Simulation summary

| Compound | Space group | Case | Functional | Remark | Result |
|---|---|---|---|---|---|
| D022 vanadium trialuminide | - | (110) plane strained biaxially by -0.5% | r2SCAN | - | lowest zone-center optical phonon frequency (negative if imaginary) 232.3 1/cm |
| SrNi2Si2N | I4/mmm | +3% uniaxial strain along [100], other dimensions held | HSE06 | - | lowest zone-center optical phonon frequency (negative if imaginary) 132.2 1/cm |
| intermetallic La2Cu2Sn | Cmmm | - | PET-OMat-S (machine-learned potential) | - | lowest zone-center optical phonon frequency (negative if imaginary) 62.78 1/cm |
| Ta2O5 | Cmmm | started as P2/m | r2SCAN | - | lowest zone-center optical phonon frequency (negative if imaginary) -34.07 1/cm |
| C40 NbSi2 | P6222 | - | HSE06 | - | lowest zone-center optical phonon frequency (negative if imaginary) 150.0 1/cm |
| Ba2TiSnO6 (barium titanium tin oxide) | Fm-3m | - | PET-MAD-S 1.6+D3(BJ) (machine-learned potential) | - | lowest zone-center optical phonon frequency (negative if imaginary) 133.3 1/cm; average κL at 300 K 9.124 W/(m·K); average lattice thermal conductivity of the isotopically pure crystal at 300 K 9.214 W/(m·K) |
| hexagonal Ni3In | - | uniaxial [1-100] strain of -2.4%, laterally clamped | PET-OMat-S (machine-learned potential) | - | lowest zone-center optical phonon frequency (negative if imaginary) 86.25 1/cm |
| Ge5HfN8 | R-3m | - | r2SCAN | - | lowest zone-center optical phonon frequency (negative if imaginary) 84.67 1/cm; average κL at 300 K 11.26 W/(m·K); basal-plane (⊥ c) lattice thermal conductivity at T = 300 K 10.63 W/(m·K); average lattice thermal conductivity of the isotopically pure crystal at 300 K 11.51 W/(m·K) |
| NiHfN2 (nickel hafnium nitride) | I41/amd | - | r2SCAN | not the ground state; doubtful | lowest zone-center optical phonon frequency (negative if imaginary) 123.0 1/cm |
| Y4Ti4Ga3Ge (yttrium titanium gallium germanide) | I4mm | - | PET-OMat-S (machine-learned potential) | - | lowest zone-center optical phonon frequency (negative if imaginary) 88.29 1/cm |
| MnFeZn2 | Fm-3m | - | HSE06 | - | lowest zone-center optical phonon frequency (negative if imaginary) 158.4 1/cm |
| intermetallic SrMgGa4 | P6/mmm | - | PBEsol | - | lowest zone-center optical phonon frequency (negative if imaginary) 72.98 1/cm; 300 K lattice-scattering resistivity in the basal plane 16.46 micro-ohm cm; phonon resistivity ρph parallel to c at T = 300 K 43.82 micro-ohm cm; λep 0.829; electronic mean free path ℓ at 300 K 5.430 nm |
| YSeO3F | P21/m | +1.5% uniaxial strain along [100] | PBEsol | - | lowest zone-center optical phonon frequency (negative if imaginary) 49.03 1/cm; average high-frequency dielectric constant 3.027; n_avg (long-wavelength limit, mean over directions) 1.740 |
| CoPt7Ge2 (cobalt platinum germanide) | Cm | - | PBEsol | - | lowest zone-center optical phonon frequency (negative if imaginary) 43.85 1/cm |
| intermetallic ZrIn3 | I4/mmm | (001) plane strained biaxially by -1.2% | PBEsol | - | lowest zone-center optical phonon frequency (negative if imaginary) 78.13 1/cm |
| Ta2Al | I4/mmm | - | r2SCAN | - | lowest zone-center optical phonon frequency (negative if imaginary) 145.8 1/cm |